Simulation summary

compound & space group & case & method & remark & result & experiment \\
\hline
TlC$_2$O$_2$ & C2/m & - & r²SCAN+rVV10 & - & density 5.41 g/cm³; energy above competing phases 291 meV/atom; cohesive energy 5.36 eV/atom & - \\
Na3VS4 & I-43m & - & r²SCAN+rVV10 & - & formation energy -1.21 eV/atom & - \\
Mg$_2$Pd$_2$In & P4/mbm & - & PBEsol, Reuss's bound at 300 K & - & Reuss bulk modulus at 300 K by PBEsol 71 GPa & - \\
LiSr3NbO6 & R-3c & - & HSE06 & - & magnetic moment 0.00 μB/atom & - \\
LiBaSb & P6$_3$/mmc & - & r²SCAN+rVV10 & - & hole mass in the heaviest direction 0.49 mₑ; holes' distance to the next band at their edge 0.02 eV; electrons' least distance to the next band, among the states near their edge 0.37 eV; holes' least distance to the next band, among the states near their edge 0.00 eV; mean mass of the heavier carrier 0.43 mₑ; contrast between the electrons' and the holes' directions 3.9 & - \\
VW & Imma & - & r2SCAN & - & formation energy -0.08 eV/atom & - \\
L12 YPd$_3$ & Pm-3m & - & r2SCAN & - & least plasma energy over polarisations 4.73 eV; share of sunlight that a flat surface absorbs 51 %; plasmonic quality −ε1/ε2 at 633 nm 0.00; reflectance at 633 nm 43 %; transmittance of daylight through a film 10 nm thick 21 %; contrast of the reflectance between polarisations at 633 nm 0 points & - \\
PrPd6Si4 & P-6m2 & (11-22) surface & r2SCAN & - & surface energy 1.36 J/m2 & - \\
Cs2SrH2F2 & Pbam & - & r²SCAN+rVV10 & - & magnetic moment 0.00 μB/atom & - \\
lithium niobite (LiNbO$_2$) & R3m & temperature: 300, grain: 20 & Boltzmann equation in PET-MAD, on a structure that the potential relaxed and DFT didn't & - & share of the lattice thermal conductivity that is tunnelling between modes at 300 K by the Boltzmann equation in a learned potential 1 %; share of the heat-carrying phonons' scattering that is by four-phonon collisions at 300 K by the Boltzmann equation in a learned potential 19 %; free path beyond which half of the heat is carried at 300 K by the Boltzmann equation in a learned potential 26.5 nm; mean lattice thermal conductivity in grains of 20 nm at 300 K by the Boltzmann equation in a learned potential 7.69 W/(m K) & - \\
K$_2$MgH$_4$ & I4/mmm & - & the Bethe-Salpeter equation (on r²SCAN's bands) & - & binding energy of the lowest singlet exciton by the Bethe-Salpeter equation 0.852 eV; height of the lowest singlet exciton above the lowest triplet 376.4 meV & - \\
Be(BF4)F & I212121 & - & r²SCAN+rVV10 & - & formation energy -3.20 eV/atom & - \\
KAg$_5$Se & P4/nmm & - & r²SCAN+rVV10 & - & density 7.68 g/cm³; energy above competing phases 45 meV/atom; cohesive energy 3.08 eV/atom; states at Fermi level 0.14 per eV per atom & - \\
Sb2SiS3F4 & C2 & - & r²SCAN+rVV10 with independent particles and HSE06's gap, at 589 nm & - & birefringence at 589 nm, if that lies below the direct gap 0.303; refractive index at 589 nm, if that lies below the direct gap 2.16 & - \\
Pt$_2$H & P-4m2 & - & r²SCAN with spin-orbit coupling & - & mean spin splitting at the Fermi level in r2SCAN 86 meV & - \\
K$_2$TeOF$_4$ & Cmcm & - & r2SCAN & - & density 3.53 g/cm³; energy above competing phases 9 meV/atom; cohesive energy 3.74 eV/atom & - \\
BaScSiP$_3$ & Cmcm & - & r²SCAN+rVV10 & - & formation energy -1.09 eV/atom & - \\
Y7Pt3 & P63mc & - & PBEsol & - & formation energy -0.80 eV/atom & - \\
KCu4S3 & Cmcm & - & PBE & - & density 4.15 g/cm³; energy above competing phases 49 meV/atom; cohesive energy 3.41 eV/atom; states at Fermi level 0.33 per eV per atom & KCu4S3 (tetragonal, P4/mmm): density = 4.565 g/cm³ (X-ray density) \\
lanthanum metaborate (LaB$_3$O$_6$) & C2/c & - & r²SCAN+rVV10 & without LO-TO splitting & highest zone-center phonon 1424 cm-1 & - \\
Cs$_2$AgNbTe$_4$ & Fddd & - & r²SCAN+rVV10 & - & formation energy -0.82 eV/atom & - \\
rock-salt lanthanum monosulfide & - & - & r²SCAN+rVV10, Reuss's bound at 300 K & - & Reuss bulk modulus at 300 K by r2SCAN 83.8 GPa & bulk modulus = 83 GPa (fcc) \\
Rh$_2$B & Pnma & - & r2SCAN & - & formation energy -0.23 eV/atom & - \\
LiIr & P-6m2 & - & r2SCAN & - & phonon-limited resistivity at 300 K along the best direction 6.66 μΩ cm; ratio of the highest to the lowest resistivity by direction 286.08; phonon-limited resistivity at 77 K by Ziman's formula in r2SCAN 1.76 μΩ cm; rise of the phonon-limited resistivity with temperature at 300 K in r2SCAN 0.35 % per K; Drude lifetime of the electrons at 300 K in r2SCAN 9.4 fs; plasma energy in r2SCAN 7.23 eV & - \\